Computed values

isolated slab with 12 metal-atom layers built from bulk ferroelectric Pca21 Hf0.5Zr0.5O2 in the (011) orientation, polar axis c, Hf and Zr in alternate planes, bare, faces named by its polarization as cut by r²SCAN+rVV10 (remark: not checked against measurements; the film left that phase as it relaxed, and what it became depends on the search) => out-of-plane distance between metal-ion layers 7 and 8, numbered from the positively poled face 1.350 Å, out-of-plane distance between metal-ion layers 8 and 9, numbered from the positively poled face 2.357 Å, out-of-plane distance between metal-ion layers 9 and 10, numbered from the positively poled face 1.296 Å, out-of-plane distance between metal-ion layers 10 and 11, numbered from the positively poled face 2.491 Å, out-of-plane distance between metal-ion layers 11 and 12, numbered from the positively poled face 1.136 Å
isolated slab with 8 metal-atom layers built from bulk ferroelectric Pca21 ZrO2 in the (011) orientation, polar axis c, with 1 × (F⁻ added on the positive face and O replaced by F on the negative face) per 38 Å² cell by r²SCAN+rVV10 (remark: not checked against measurements) => out-of-plane distance between metal-ion layers 7 and 8, numbered from the positively poled face 1.619 Å
a free-standing (011) film of 8 cation layers cut from polar orthorhombic (Pca21) HfO2, polar axis c, with 1 NH3 taken up on each face per 37 Å² cell by r²SCAN+rVV10 (remark: not checked against measurements; it may have no barrier to the lower form; only metastable) => out-of-plane distance between metal-ion layers 7 and 8, numbered from the positively poled face 1.579 Å